Calculated properties

Neutral interstitial nitrogen in NbZr4CN4 [Cm] (30-atom supercell, elemental reference states) was studied in BEEF-vdW (remark: doubtful: it includes the strain energy of another functional's geometry), where its formation enthalpy equals 2.73 eV.
Within r2SCAN, InAsF6 (11-20) [R-3] (11.4 Å thick film) is found to have a specific surface energy of 0.10 J m⁻².
The (100) face of silver mercury aluminum sulfide (AgHg2AlS4) [I-42m] (8.6 Å thick film) was studied in HISS, where its calculated minimum direct band gap equals 3.057 eV.
The (100) face of iron cobalt germanide (Fe5Co4Ge) [C2/m] (5.7 Å thick film) was studied in r2SCAN, where its specific surface energy equals 3.08 J m⁻².
Within r2SCAN, a tin dopant on a bismuth site (site 1 of 2) in gold bismuth arsenide (AuBi2As) [R3m] (doped with 25% tin) is found to have a unit-cell parameter a of 3.994 Å, a c of 22.44 Å, an average bond length at the dopant site (6 nearest neighbors) of 2.852 Å and a volume change per atom of -1.774 %.
An aluminum dopant on a tin site in Ti-Co-Sn compound Ti4CoSn [P4/mcc] (1 in every 4 substituted) was studied in PBEsol, where its mean density of states in a window of roughly ±0.4 eV centred on EF equals 1.339 states/eV per atom.
perovskite lanthanum titanium trioxide [Pnma] was studied in r2SCAN, where its mean density of states in a window of roughly ±0.4 eV centred on EF equals 0.458 states/eV per atom.
Within WC, a neutral gallium vacancy (site 4 of 5) in Ba-In-Ga compound Ba2InGa7 [P-4m2] (supercell size: 30 atoms) is found to have a mean density of states in a window of roughly ±0.4 eV centred on EF of 0.324 states/eV per atom.